First-principles data

[RPBE//rev-vdW-DF2] CH₂C(C)CH₂(ads) on Ru(101̄5) (remark: the same calculation in rev-vdW-DF2 missed its lab check): formation energy relative to CH₄(g) and H₂(g) = 3.67 eV
[rev-vdW-DF2] AlH(MeCp) adsorbed on Al/Sc-terminated Al3Sc(111) (remark: this method missed its lab check): formation energy referenced to solid Al and gas-phase CH₄ and H₂ = 5.07 eV
[rev-vdW-DF2] CH₃NC(CH₃)NCH(ads) on Co(0001) (remark: this method missed its lab check): ΔEf (vs. CH₄(g), NH₃(g), H₂(g)) = 3.93 eV
[optB88-vdW//rev-vdW-DF2] rhodium complex Rh(cyclo-CCHCHCHCH)(C₂H₄)₂ adsorbed on the (111) face of Rh (remark: the same calculation in rev-vdW-DF2 missed its lab check): formation energy referenced to solid Rh and gas-phase CH₄ and H₂ = 7.80 eV
[r2SCAN+rVV10//rev-vdW-DF2] SiIOH/Mo₃Si(110) (Si-terminated) (remark: the same calculation in rev-vdW-DF2 missed its lab check): E_f (vs. H₂O(g), SiH₄(g), HI(g), H₂(g)) = -2.73 eV
[HSE06 (relaxed in HSE06)] F_O defect in a-In-Ga-Zn-O with a cation ratio of In:Ga:Zn = 2:1:1, at an O site originally bonded to In at 2.10 Å, In at 2.17 Å, In at 2.19 Å, In at 2.38 Å, Fermi level at the conduction band minimum, against ½F2 and ½O2 (remark: a learned potential made the glass; not checked against measurements; one site in one model; the ion has left its site, so it's more like an interstitial near a neutral vacancy): formation energy of the defect in the -1 charge state = 0.64 eV
[HSE06] substitutional F on the O site in amorphous Ga-Zn-O (Ga:Zn = 1:2), at an O site originally bonded to Zn at 1.96 Å, Zn at 1.97 Å, Zn at 1.99 Å, Zn at 2.00 Å, Fermi level at the conduction band minimum, against ½F2 and ½O2 (remark: a learned potential made the glass; not checked against measurements; one site in one model): formation energy of the defect in the +1 charge state = -0.40 eV, formation energy of the defect in the -1 charge state = 0.37 eV
[r2SCAN] interstitial hydrogen near the interface of SiO₂ with Si₀.₇₅Ge₀.₂₅(110) pseudomorphically strained to Si, 5.2 Å into the amorphous SiO2 from interface 2, bonded to 1 O at charge +1, bonded to 1 Si at charge -1, Fermi level at the VBM of Si0.75Ge0.25, against H2 molecules (remark: one site in one model; not checked against measurements): formation energy, charge state +1 = 1.21 eV, formation energy, charge state 0 = 2.30 eV, formation energy, charge state -1 = 2.42 eV
[optB88-vdW//rev-vdW-DF2] Pt(CH₂CHCH₂) on the Si-terminated PtSi(011) surface (axes b < a < c) (remark: the same calculation in rev-vdW-DF2 missed its lab check): formation energy referenced to solid Pt and gas-phase CH₄ and H₂ = 1.89 eV
[optB88-vdW//rev-vdW-DF2] Hf(MeCp)(NH3) adsorbed on Hf/N-terminated HfN(100) (remark: the same calculation in rev-vdW-DF2 missed its lab check; the program warned about an electronic state): E_f (vs. Hf(s), CH₄(g), NH₃(g), H₂(g)) = 4.68 eV
[HISS] a-In-Zn-O (In:Zn = 5:1) containing an O_i defect, at a site where it rests at charge 0 as a peroxide ion, with O bonded to In at 2.16 Å, In at 2.24 Å, and O bonded to In at 2.16 Å, In at 2.28 Å, Fermi level at the conduction band minimum, against ½O2 (remark: a learned potential made the glass; not checked against measurements, and a related check on crystals missed; one site in one model; includes a lasting rearrangement of the glass): formation energy of the defect in the -2 charge state = -1.01 eV
[optB86b-vdW on r2SCAN geometries] TiSi₂ in #70, neutral Si vacancy (remark: not checked against measurements): defect formation energy with the Si chemical potential set to bulk Si = 2.54 eV